1. Hf2SSe3, sheet: DFT-PBEsol conduction band minimum below the vacuum level 5.1 eV
2. TiS2, two-dimensional crystal: PBE+rVV10L conduction band minimum below the vacuum level 6.1 eV
3. GeS2, two-dimensional crystal, -1.5% in-plane uniaxial strain perpendicular to the shortest lattice vector: HSE06@PBE conduction band minimum below the vacuum level 3.6 eV
4. PbSe, sheet: optB88-vdW (remark: doubtful) conduction band minimum below the vacuum level 4.6 eV
5. InCuP2Se6, two-dimensional crystal, +2% uniaxial strain along the shortest lattice vector: DFT-r2SCAN conduction band minimum below the vacuum level 4.4 eV
6. GaInSeTe, two-dimensional crystal, ε_biax = +1.2% in plane: PBE0@PBE (remark: doubtful) conduction band minimum below the vacuum level 3.9 eV
7. Sb2Te3, two-dimensional crystal, +2% in-plane uniaxial strain perpendicular to the shortest lattice vector: HSE06@PBE conduction band minimum below the vacuum level 3.8 eV
8. BiSb3Se2Te4, two-dimensional crystal, +1% uniaxial strain along the shortest lattice vector: DFT-PBE conduction band minimum below the vacuum level 4.4 eV